Simulation summary

reaction TiCp2* + H* → Ti(Cp)* + CpH* on Si/Ti-terminated Ti5Si3(0001); harmonic transition-state theory on rev-vdW-DF2 (remark: this method missed its lab check on barriers; the program warned about an electronic state; the saddle is only one stage's, and another may be higher; a much lower path may exist; DFT didn't follow the whole path); log10 of the forward rate constant in s⁻¹ (200 °C, per site at unit coverages): -10.4; log10 of the forward rate constant in s⁻¹ (300 °C, per site at unit coverages): -6.3; log10 of the forward rate constant in s⁻¹ (400 °C, per site at unit coverages): -3.4; log10 of the backward rate constant in s⁻¹ (300 °C, per site at unit coverages): 5.4
amorphous Ga2O3, O atom (bonded to 3 Ga; 3.53 Å from the defect) at interstitial H (charge -1; as H on metal; nearest metals Ga at 1.6 Å, Ga at 2.8 Å, Ga at 2.9 Å, Ga at 3.0 Å and Ga at 3.2 Å); r2SCAN (remark: not checked against measurements; a learned potential made the glass; usually not the lowest form at this charge; without the cell's charged background, about 0.2 eV higher per unit of positive charge; with the core hole its sign may differ); initial-state O 1s binding-energy shift (relative to its element's mean in the defect-free film): 0.34 eV; initial-state O 1s binding-energy shift (relative to the same atom without the defect): -0.13 eV
HfZrO4 [P21], cobalt at an interstitial site, atomically ordered alloy; HSE06 (remark: a lower state may be missing; less sure for a partly filled d or f shell; the host's gap may be too narrow; this method missed its lab check); transition level above valence band (0/-2): 5.04 eV; transition level below conduction band (0/-2): 0.70 eV
amorphous 1:3:6 indium-gallium-zinc oxide, 11 non-hydroxyl O atoms (those within 4 Å of the defect) at interstitial H (charge -1; as a hydroxyl; nearest metals Zn at 2.4 Å, In at 2.6 Å, Ga at 2.6 Å, Ga at 2.6 Å and Zn at 2.7 Å); r2SCAN (remark: not checked against measurements; a learned potential made the glass; metals trap two of the electrons, and in HSE06 such forms are almost never as stable as charge +1; without the cell's charged background, about 0.2 eV higher per unit of positive charge); mean initial-state O 1s binding-energy shift (relative to the same atoms without the defect): -0.10 eV
bare Ta(110), ordered monolayer of the alkyne C10H18 (R-C≡CH → RCC* + ½ H2, R = octyl); rev-vdW-DF2 (remark: not checked against measurements; a small difference, which magnifies errors); reaction energy per added molecule (on going from 3.72 to 4.35 per nm², negative if favourable): -4.4 eV; reaction energy per added molecule (on going from 4.35 to 5.21 per nm², negative if favourable): -3.2 eV
H interstitial in 3:1:2 (In:Si:Zn) amorphous In-Si-Zn oxide, sample mean; r2SCAN (remark: a learned potential made the glass; not checked against measurements; the RPA puts such levels lower in energy; some of its traps are shallow in r2SCAN, and may ionise in a larger cell); transition level below conduction band (+1/-1, between each charge's most stable site): -0.69 eV
aqueous cleavage of the Si-O bond of Si(OSi(OH)3)2F-OSi(OH)3 (a cluster model of SiO2) by water (helped by H3PO4), associative pathway, 3 additional explicit waters, etchant concentration 1 mol/L; ωB97M-V/SMD//B3LYP-D4 (remark: this method missed its lab check); electronic energy of the product complex relative to the separated reactants: -31.4 kJ/mol
hydroxylated α-cristobalite SiO2(101) (single silanols, 4.9 OH/nm²), reaction O-Al(NMe2)2* + NH3 → O-Al(NH2)(NMe2)* + HNMe2 (co-reactant's ligand exchange; following O-H* + Al(NMe2)3 → O-Al(NMe2)2* + HNMe2; the grafted Al is bonded to one O and one OH of the surface), A_cell = 1.63 nm²; HSE06-D3(BJ)//r2SCAN+rVV10 (remark: the saddle covers only a later part of the step); calculated gap of the thin slab with its surface states (at the transition state): 4.36 eV
amorphous oxide of In and Ga in the atomic ratio 1:1, Ga atom (bonded to 4 O; to 5 O without the defect; 2.40 Å from the defect) at an O vacancy (charge 0; the missing O was bonded to 3 In and 1 Ga; nearest metals In at 1.7 Å, In at 2.0 Å, In at 2.4 Å, Ga at 2.4 Å and Ga at 3.4 Å); HSE06 on r2SCAN geometries (remark: such values missed their lab check; a learned potential made the glass); quadrupole coupling C_Q of ⁷¹Ga: 12.2 MHz
Sn-on-Ga substitutional defect near the amorphous HfO2/amorphous InGa3Zn2O8 heterointerface, 1.4 Å into the amorphous InGa3Zn2O8 from interface 1, at a site bonded to 5 O, Fermi level at the VBM of amorphous InGa3Zn2O8, against grey Sn and α-Ga; HISS (remark: one site in one model; includes a wider rearrangement of the stack; a lower state of another sort isn't counted; not converged with the cell's size; a hybrid's energy for a metal is a doubtful reference; not checked against measurements); formation energy (charge +1): -2.37 eV
amorphous GeS2, one Cl2 molecule, at one cell's lowest site, centred 3.68 Å from the nearest atom of the undisturbed glass, closest contact Cl to S 2.65 Å; r2SCAN+rVV10 (remark: not checked against measurements; a learned potential made the glass; for the intact gas, which may also react with the glass); solution energy (from the free gas, negative if bound): -0.76 eV; zero-point correction to the solution energy: 0.01 eV
gaseous Ni(vtms)(CO)3, name: tricarbonyl(vinyltrimethylsilane)nickel; binary-encounter-Bethe (BEB) theory on Hartree-Fock orbitals with an ωB97M-V threshold (remark: not checked against measurements; its ionization threshold is unsure); electron-impact ionization rate coefficient (Maxwellian electrons, kT = 2 eV): 4.4e-16 m³/s; electron-impact ionization rate coefficient (Maxwellian electrons, kT = 3 eV): 3.4e-15 m³/s; electron-impact ionization rate coefficient (Maxwellian electrons, kT = 5 eV): 2.4e-14 m³/s; electron-impact ionization rate coefficient (Maxwellian electrons, kT = 10 eV): 1.4e-13 m³/s